Within DFT-r2SCAN, orthorhombic Zn₃Au₂CuHf₂Sc in Amm2, No. 38 is found to have an interband ε2 (3 eV) of 11 and an interband ε2 (5 eV) of 9.3.
cubic Rb₂LiBiCl₆ (rubidium lithium bismuth chloride) in Fm3̄m, No. 225 was studied in r²SCAN+rVV10, where its mean Bader charge (Rb) equals 0.89 e, its mean Bader charge (Li) equals 0.91 e, its mean Bader charge (Bi) equals 1.76 e and its mean Bader charge (Cl) equals -0.74 e.
Within r²SCAN+rVV10, Fr2LaInBr6 in Fm-3m is found to have a nearest neighbours (La–Br) of 2.91 Å, a nearest neighbours (In–Br) of 3.09 Å and a nearest neighbours (Fr–Br) of 4.24 Å.
Within DFT-r2SCAN, orthorhombic Ca₃Ni₂Ge₈ (calcium nickel germanide) in Cmmm, No. 65 is found to have a nearest neighbours (Ni–Ge) of 2.35 Å, a nearest neighbours (Ge–Ge) of 2.44 Å and a nearest neighbours (Ca–Ge) of 3.17 Å.
trigonal CaPbCdCl₆ (calcium lead cadmium chloride) in P3̄1c, No. 163 was studied in r²SCAN+rVV10, where its energy above hull equals 34 meV/atom, its cohesive energy equals 3.48 eV/atom, its density equals 3.80 g/cm³ and its formation energy with spin-orbit coupling equals -1.829 eV/atom.
CoNiP in Pnma was studied in DFT-r2SCAN, where its field gradient Vzz (Co) equals -2.02 ×10²¹ V/m², its field gradient's asymmetry (Co) equals 0.01, its quadrupole coupling size (Co) equals 20.5 MHz, its highest NQR line (Co) equals 4.39 MHz, its field gradient Vzz (Ni) equals 1.18 ×10²¹ V/m² and its field gradient's asymmetry (Ni) equals 0.73.
cubic Ni-In-Sn compound NiInSn in F4̄3m, No. 216 was studied in DFT-r2SCAN, where its bulk modulus equals 96 GPa.
Within r²SCAN+rVV10, monoclinic Ba-Th-Mg-Bi compound Ba₂ThMg₂Bi₄ in C2/m, No. 12 is found to have a bulk over shear modulus of 1.71, a longitudinal sound speed of 3.10 km/s, a transverse sound speed of 1.77 km/s, a mean sound speed of 1.97 km/s, a Debye temperature of 179 K and a minimum lattice thermal conductivity of 0.35 W/(m K).